First-principles data

Task: estimate the phonons alone in r2SCAN, at 300 K result for ZrNb3C4 (R-3m).
Answer: mean free path of electrons at 300 K 3.4 nm and phonon-limited resistivity at 300 K 35.01 μΩ cm